- Ge₂SnS₃Se₃ [#156]: r²SCAN+D3(BJ) (remark: without LO-TO splitting) top zone-centre optical mode 371 cm⁻¹
- Ga₂Al₂N₃As [#35], with the lattice vectors of Ga₂Al₂N₃P: HSE06 hybrid DFT calculated direct gap Eg,dir 0.375 eV
- MAX-phase Zr₂GaC: HSE06 hybrid DFT lowest optical phonon frequency at Γ (imaginary shown as negative) 69.04 cm⁻¹
- Sb3GaN4 [P3m1]: DFT (PBEsol) enthalpy of formation 0.4 eV atom⁻¹
- Cs3OI [Pm-3m]: WC enthalpy of formation -1.3 eV atom⁻¹
- ordered ZnS₀.₂₅Se₀.₅Te₀.₂₅ [#156]: DFT-LDA harmonic average of the effective mass of holes over crystal directions 0.255 m0
- Na₂RhO₂F [#164]: r2SCAN meta-GGA directionally averaged lattice thermal conductivity κL at room temperature 20.19 W/(m·K), phonon thermal conductivity κph in the plane normal to c at room temperature 27.23 W/(m·K), c-axis phonon thermal conductivity κph at room temperature 6.105 W/(m·K), mean κ_lat of the monoisotopic crystal at room temperature 20.21 W/(m·K)
- Fe₂CoGe [#123], (100) biaxial strain, ε = -1%: HSE06 hybrid DFT average DOS within approximately ±0.2 eV of the Fermi level 0.265 states/eV per atom, degree of spin polarisation around EF -13.27 %, maximum local spin moment 3.210 μB, ΔE vs. the undeformed cell 1.576 meV per atom, average in-plane stress (tensile positive) -2.078 GPa
- Zr₂Cu₄ZnAl [#164]: BEEF-vdW cell volume per atom 16 A^3/atom
- Nb₂WO₈ [#8]: r2SCAN meta-GGA cell volume per atom 14 A^3/atom
- MgRhSi [#189]: PET-MAD-S 1.6 (machine-learned potential) elastic tensor component C11 123.5 GPa, elastic tensor component C12 152.6 GPa, elastic tensor component C13 92.74 GPa, elastic tensor component C33 195.4 GPa, elastic tensor component C44 51.45 GPa
- LuAlTa₂O₈ [#65]: HSE06 hybrid DFT calculated density 8.277 g cm⁻³, average distance from each atom to its closest neighbor 1.963 Å, cell parameter a 6.509 Å, b-axis lattice constant 6.862 Å, length of lattice vector c 6.215 Å, average of the 6 shortest interatomic distances from the Lu site 2.192 Å
- ZrPtGa₅ [#123]: DFT (PBEsol) bulk modulus B0 115 GPa
- Cs₂RbTlCl₄ [#139], ε = +2% along [001], all other strain components zero: HSE06 hybrid DFT average distance from each atom to its closest neighbor 3.402 Å, shortest Tl–X distance (X in the first shell) 3.378 Å, longest Tl bond length in the first coordination shell 3.416 Å
- Sb₂Ga₂AlN₅ [#160]: DFT (PBEsol) cell volume per atom 14 A^3/atom
- SrGa₂B₂O₇ [#155]: SevenNet-l3i5 (machine-learned potential) (remark: without LO-TO splitting) top zone-centre optical mode 1199 cm⁻¹
- La₂CuAuZn₄Ge₂ [#38]: AM05 (remark: doubtful: it includes the strain energy of another functional's geometry) enthalpy of formation -0.5 eV atom⁻¹
- B₂NP [#156], under biaxial strain of +3% in the (112̄0) plane, other dimensions fixed: AM05 calculated direct gap Eg,dir 0.511 eV
- K₂Li₄BiSb [#25]: PET-MAD-S 1.6 (machine-learned potential) VRH shear modulus G 13.25 GPa, Young's modulus (Voigt–Reuss–Hill average) 31.82 GPa, polycrystalline Poisson's ratio ν (Hill average) 0.201, polycrystalline longitudinal sound velocity 3.306 km s⁻¹, transverse sound velocity vt of the polycrystalline aggregate 2.022 km s⁻¹, Debye temperature ΘD from the average sound velocity 219.0 K
- ordered SrPtSi₁.₅Ge₁.₅ [#5]: r²SCAN+SOC cell volume per atom 20 A^3/atom
- Ba2Al3GaTe8 [P-42m]: HISS calculated VBM–CBM gap 2.3 eV
- Rh₂ZnGe [#123]: MACE-MPA-0 (machine-learned potential) enthalpy of formation -0.5 eV atom⁻¹
- IrPt₄ [#87], -1% uniaxial deformation along [110]: HSE06 hybrid DFT lowest optical phonon frequency at Γ (imaginary shown as negative) 84.08 cm⁻¹
- ordered K₀.₅Na₁.₅Te [#115]: r2SCAN meta-GGA directionally averaged lattice thermal conductivity κL at room temperature 0.929 W/(m·K), phonon thermal conductivity κph in the plane normal to c at room temperature 0.979 W/(m·K), c-axis phonon thermal conductivity κph at room temperature 0.830 W/(m·K), mean κ_lat of the monoisotopic crystal at room temperature 0.932 W/(m·K)